Computed values

| crystal | case | theory | remark | result |
|---|---|---|---|---|
| thermal ALD Co on Co(0001) substrates, precursor CoCp2 with O$_{2}$ as first and NH$_{3}$ as second coreactant | doses: 10 Pa for 2 s then 100 Pa for 10 s then 100 Pa for 10 s, with 5 s purges | a mean-field microkinetic model on r2SCAN+rVV10//rev-vdW-DF2 (worse than guessing on published processes) | this model missed its lab check; the model has no sink for the precursor's carbon, so any that stays limits growth; self-limited growth, with solid Co3O4 favoured | net number of Co atoms deposited per unit area per cycle at 300 °C 2.0 atoms/nm² |
| thermal atomic layer deposition of CoSi$_{2}$ on the Co/Si-terminated (110) surface of CoSi$_{2}$ by sequential exposure to Co(tmeda)Cl$_{2}$ and SiH$_{4}$ | doses: 10 Pa for 2 s then 100 Pa for 10 s, with 5 s purges, tmeda: tetramethylethylenediamine | a mean-field microkinetic model on rev-vdW-DF2 (worse than guessing on published processes) | this model missed its lab check; growth from the precursor alone may be false; the model has no sink for the precursor's carbon, so any that stays limits growth; some by-products' volatility is assumed; saturation is unsure, as dense layers rebuild the surface; self-limited growth, with solid C favoured; the amount may depend on the film's assumed reach | net number of Co atoms deposited per unit area per cycle at 400 °C 19 atoms/nm²; net number of Si atoms deposited per unit area per cycle at 400 °C 39 atoms/nm² |